Simulation summary

Crystal & Symmetry & Theory & Remark & Result & expt. \\
\hline
Fe$_2$IrSi & F$\bar{4}$3m, no. 216 & r2SCAN meta-GGA & - & largest local moment 3.02 μB; magnetic polarization J 1.23 T; absolute spin polarisation at the Fermi level 2 %; energy by which FM order is favored over the best competing order 172 meV per magnetic atom & - \\
Ba$_2$FeO$_4$ & P2$_1$/c, no. 14 & r2SCAN meta-GGA & - & largest local moment 2.79 μB; magnetic polarization J 0.00 T; energy by which FM order is favored over the best competing order -8 meV per magnetic atom & - \\
trirutile iron(II) tantalate & - & r2SCAN meta-GGA & - & largest local moment 3.46 μB; magnetic polarization J 0.00 T; energy by which FM order is favored over the best competing order -3 meV per magnetic atom & ordered moment 4.08 μB (for Fe) \\
Fe$_{10}$Al$_6$B & P$\bar{3}$1m, no. 162 & r2SCAN meta-GGA & - & largest local moment 2.54 μB; magnetic polarization J 1.30 T; absolute spin polarisation at the Fermi level 49 %; energy by which FM order is favored over the best competing order 106 meV per magnetic atom & - \\
LaFeB & P4/nmm, no. 129 & revTPSS & the magnetic order is undecided & largest local moment 0.77 μB; magnetic polarization J 0.16 T; absolute spin polarisation at the Fermi level 34 %; energy by which FM order is favored over the best competing order 2 meV per magnetic atom & - \\
Ca$_8$Fe$_5$Al$_3$O$_{20}$ & P1, no. 1 & r²SCAN+U & - & largest local moment 3.93 μB; magnetic polarization J 0.00 T; energy by which FM order is favored over the best competing order -122 meV per magnetic atom & - \\
MnCo3Ga4 & Cm & r2SCAN meta-GGA & the magnetic order is undecided & largest local moment 3.39 μB; magnetic polarization J 0.83 T; absolute spin polarisation at the Fermi level 37 % & - \\
Sr2MnS3 & Pnma & r²SCAN+rVV10 & - & largest local moment 4.04 μB; magnetic polarization J 0.00 T; energy by which FM order is favored over the best competing order -72 meV per magnetic atom & - \\